Computed values

Cl_Se (site 1 of 2) in RhNaSe₂ (#160) (7.14% Cl doping) was studied in DFT (r2SCAN), where its a-axis length equals 3.768 angstrom, its lattice parameter c equals 20.07 angstrom, its mean dopant–neighbour distance over the 3 closest atoms equals 2.706 angstrom and its ΔV/V (per-atom volumes) equals -0.264 %.
Within DFT (r2SCAN), Ta_Sc in MoSc₂Si₂ (#127) (1 in every 12 substituted) is found to have an a-axis length of 6.665 angstrom, a lattice parameter c of 3.812 angstrom, a mean dopant–neighbour distance over the 6 closest atoms of 2.720 angstrom and a ΔV/V (per-atom volumes) of -1.338 %.
Within r2SCAN+D3(BJ), Y₂O₂BrI (#99) is found to have an a-axis length of 3.878 angstrom and a lattice parameter c of 8.761 angstrom.
Within DFT (r2SCAN), Br_S (next to 1 Pb, 3 Rb and 2 Th) in PbThRb₂S₄ (#10) (6.25% Br doping) is found to have an a-axis length of 7.482 angstrom, a b-axis lattice constant of 4.278 angstrom, a lattice parameter c of 8.020 angstrom, a mean dopant–neighbour distance over the 6 closest atoms of 3.274 angstrom and a ΔV/V (per-atom volumes) of 0.742 %.
Within DFT (PBEsol), SnFe₂Mn (#166) (remark: doubtful) is found to have an a-axis length of 4.165 angstrom and a lattice parameter c of 10.16 angstrom.
SiC (#156) was studied in DFT (r2SCAN), where its a-axis length equals 3.078 angstrom and its lattice parameter c equals 12.59 angstrom.
Within DFT (PBEsol), Re_Mn in CoFeMn₂ (#139) (1 in every 16 substituted) (remark: doubtful) is found to have an a-axis length of 3.485 angstrom, a lattice parameter c of 6.934 angstrom, a mean dopant–neighbour distance over the 12 closest atoms of 2.492 angstrom and a ΔV/V (per-atom volumes) of 3.031 %.
Within DFT (r2SCAN), Pd₅ScTe (#123) is found to have an a-axis length of 4.065 angstrom and a lattice parameter c of 7.384 angstrom.
As substituting for N (site 2 of 2) in Ta2N (P-31m) (1 in 9) was studied in DFT (r2SCAN), where its a-axis length equals 5.374 angstrom, its lattice parameter c equals 5.003 angstrom, its mean dopant–neighbour distance over the 6 closest atoms equals 2.439 angstrom and its ΔV/V (per-atom volumes) equals 4.680 %.
Bi_Ge (site 1 of 3) in Ni₂TiZrGe₄ (#99) (1 in every 16 substituted) was studied in DFT (r2SCAN), where its a-axis length equals 3.773 angstrom, its lattice parameter c equals 8.820 angstrom, its mean dopant–neighbour distance over the 4 closest atoms equals 2.567 angstrom and its ΔV/V (per-atom volumes) equals 2.417 %.
When WSi2 (P6222) is measured, a = 4.614, c = 6.414 Å (CrSi2 type, hexagonal, 300 K). Within DFT (r2SCAN), hexagonal WSi2 (P6222) is found to have an a-axis length of 4.580 angstrom and a lattice parameter c of 6.609 angstrom.
Cu2VS4 (P-42m) was studied in r2SCAN+D3(BJ), where its a-axis length equals 5.357 angstrom, its lattice parameter c equals 4.928 angstrom, its mass per unit volume equals 3.596 g cm⁻³, its average nearest-neighbor distance equals 2.194 angstrom and its mean bond length at the S site for 3-fold coordination equals 2.229 angstrom.
Within DFT (r2SCAN), La_Y in AlScY₂N₄ (#12) (1 in every 8 substituted) (remark: doubtful: the cells may differ in a second way, such as a distortion that only some of them made, so their differences needn't come from the stated change) is found to have an a-axis length of 10.83 angstrom, a b-axis lattice constant of 3.283 angstrom, a lattice parameter c of 5.872 angstrom, a mean dopant–neighbour distance over the 6 closest atoms of 2.531 angstrom and a ΔV/V (per-atom volumes) of 4.975 %.
Within DFT (PBEsol), a slab cut parallel to the (010) plane of Ag₆La₅Sr (roughly 8 Å in thickness, corresponding to a {110} face of the cubic parent) is found to have an a-axis length of 5.327 angstrom, a b-axis lattice constant of 7.501 angstrom, an average nearest-neighbor distance of 3.163 angstrom and a distance between the outermost atomic planes of 5.478 angstrom.
Cd_Au in Sn₃AuBa (#107) (1 in every 5 substituted) was studied in DFT (r2SCAN), where its a-axis length equals 5.106 angstrom, its lattice parameter c equals 11.17 angstrom, its mean dopant–neighbour distance over the 5 closest atoms equals 2.910 angstrom and its ΔV/V (per-atom volumes) equals 1.679 %.
Cu_Ru in Ru₂SrP₂ (#139) (1 in every 10 substituted) was studied in DFT (r2SCAN), where its a-axis length equals 3.975 angstrom, its lattice parameter c equals 11.71 angstrom, its mean dopant–neighbour distance over the 4 closest atoms equals 2.391 angstrom and its ΔV/V (per-atom volumes) equals 0.558 %.